DFT results

r²SCAN predicts that the ruthenium aluminide (210) surface [Pm-3m, cubic] (asymmetric Ru/Al-terminated (1×1) slab, 16.0 Å thick, cut across a 0.67 Å interlayer gap and relaxed, top Ru atom of the Ru face) (remark: r2SCAN probably overstates the clean faces' magnetism) has an outward displacement from the bulk site of -0.17 Å, a lateral displacement from the bulk site of 0.11 Å, a Bader charge of -1.06 e, a shortest Ru-Al distance of 2.516 Å and an atomic magnetic moment of 1.03 μB. r²SCAN predicts that the molybdenum disilicide (110) surface [I4/mmm, tetragonal] (C11b-structured slab, 15.8 Å thick, geometry optimized in a 1×1 cell, split between planes separated by 2.26 Å, both faces ending in molybdenum and silicon, molybdenum atom 2.27 Å inward from the outermost atom) has an outward displacement from the bulk site of -0.02 Å, a lateral displacement from the bulk site of 0.00 Å, a Bader charge of 0.12 e and a shortest Mo-Si distance of 2.59 Å. GGA-PBEsol predicts that the square-microfaceted, densely packed step (type A) on the (111) surface, terminated by N atoms, of titanium nitride [Fm-3m, cubic] (unreconstructed monolayer-high step on vicinal (223) with 12.0 Å wide terraces, second most favorable edge termination in PBEsol at the midpoint of the chemical potential range, 3-fold Ti as its least coordinated atom, N-deficient by 1.3 atoms per step repeat compared with bulk plus terraces, at the 5-fold coordinated Ti atom with a 2.53 Å bond cutoff) has an outward displacement from the bulk site (normal to the vicinal surface) of 0.05 Å, a mean change in its bond lengths from the bulk of -2.5 % and a centre of its occupied d states (relative to the Fermi level) of -3.30 eV. GGA-PBEsol predicts that a kink in the A step (close-packed, with a square microfacet) on the (111) surface of Cu [Fm-3m] (unreconstructed, from the vicinal (15 13 23) surface with kinks 11.4 Å apart and terraces 8.3 Å wide, mean over the Cu atoms with 7 neighbours within 3.03 Å) has an outward displacement from the bulk site (normal to the vicinal surface) of -0.13 Å, a mean change in its bond lengths from the bulk of -2.0 % and a centre of its occupied d states (relative to the Fermi level) of -2.42 eV.